Simulation summary

Q: What does r2SCAN give for near-interface oxygen vacancy in a-La₂O₃/a-SiO₂ (4-coordinated site (all La) in amorphous La₂O₃, 4.0 Å away from interface 2) (remark: one site in one model; a metastable level in HSE06; the glass itself may hold the carrier; not converged with the cell's size; the same calculation in HSE06 missed its lab check)?
A: The E(+1/0) − EV, with EV of amorphous La₂O₃ is 3.22 eV.